Calculated properties

Task: estimate the DFT (PBEsol) result for Cr2Se3 [R-3] (+2.25% uniaxial strain along [0001]).
Answer: mean transverse strain -0.620 %

Q: What does DFT-LDA give for hexagonal LiRuN [P6_3mc] (+1.6% biaxial strain in the (0001) plane)?
A: The calculated band gap is 0.34 eV.

Task: estimate the DFT (PBE) result for Fe3CoPdCu [Amm2].
Answer: density of states within about 0.2 eV of the Fermi level 0.700 states/eV per atom, spin polarisation near the Fermi level -57.15 % and largest spin moment on one atom 2.834 μB

Task: estimate the MACE-MPA-0 (machine-learned potential) result for orthorhombic La2Ru6InSi3 [Pmm2] (remark: doubtful: it relaxed to a cell whose proportions differ from the given one's by over 8%).
Answer: shear modulus (Hill average) 34.09 GPa and Young's modulus (Hill average) 94.17 GPa

Task: estimate the PBE0@PBE result for a sheet of Cd2SSe (remark: doubtful).
Answer: ionization energy 5.64 eV

Q: What does LAK give for Mg4ZrSnO8 [P2/m] (+4.5% biaxial strain in the (001) plane, other dimensions held)?
A: The mean electron effective mass is 0.40 m_e.

Task: estimate the DFT (PBEsol) result for orthorhombic Cs2SnBr3I3 [Fmm2] (+3% shear strain between [001] and [010]) (remark: doubtful: the gap is so narrow that the bands may be inverted).
Answer: hole mass (harmonic mean over directions) 0.629 m_e

Task: estimate the r²SCAN+rVV10 result for hexagonal Mg4Ga2O7 [P6_3/mmc].
Answer: hole mass (harmonic mean over directions) 2.654 m_e

Task: estimate the PET-OMAD-S (machine-learned potential) result for triclinic TiGeSi2N4O2 [P1] (+2% uniaxial strain along [010]).
Answer: energy relative to the unstrained cell 2.515 meV/atom and uniaxial stress, positive in tension 3.046 GPa

Task: estimate the DFT-LDA result for rhombohedral BiSb3Te6 [R3m] (remark: doubtful: it includes the strain energy of another functional's geometry).
Answer: formation energy -0.14 eV/atom

Task: estimate the DFT (PBE) result for trigonal Zn2SSe [P3m1] (at 1 GPa) (remark: without LO-TO splitting).
Answer: highest zone-center phonon frequency 321 cm-1

Q: What does DFT (PBE) give for monoclinic Pb2GeSi5 [Cm] (on the lattice of Sn2GeSi5)?
A: The mean distance to the nearest neighbour is 2.454 Å and the mean distance from the Pb site to its 4 nearest neighbours is 2.674 Å.